r2SCAN run on TiNb5 in C2/m finished: mean atomic volume = 17.9 A^3/atom